Simulation summary

Task: estimate the r2SCAN result for a disordered hcp Ru0.917W0.083 solid solution sheared by half of 1/3[1-100] across (0001) (no solute redistribution) (remark: not checked against measurements).
Answer: γ_GSF 921 mJ/m²

Q: What does PBEsol on r²SCAN geometries give for a disordered hcp Ru0.75Re0.25 solid solution sheared by half of 1/3[1-100] across (0001) (no solute redistribution) (remark: not checked against measurements)?
A: The γ_GSF is 1009 mJ/m².

Task: estimate the PBEsol on r²SCAN geometries result for the halfway point of 1/6[11-2] slip on the (111) plane in random fcc Ir0.833Ru0.167 (no solute redistribution) (remark: not checked against measurements).
Answer: γ_GSF 761 mJ/m²

Task: estimate the RPBE on r²SCAN geometries result for the midpoint of the slip by 1/2[1-11] on (110) in a random bcc W0.75Mo0.25 alloy (without segregation) (remark: not checked against measurements).
Answer: γ_GSF 1631 mJ/m²